compound, theory, remark, static dielectric constant
amorphous (Y₂O₃)₀.₇₀₉(SiO₂)₀.₂₉₁, DFT-r2SCAN, a learned potential made the glass, 16.6